Simulation summary

## Li5Mn3O8 (P1)
r2SCAN+U results
electron effective mass m*: 5.00 mₑ

## LaCuSi (P-6m2)
HSE results
theoretical band-gap energy: 0.00 eV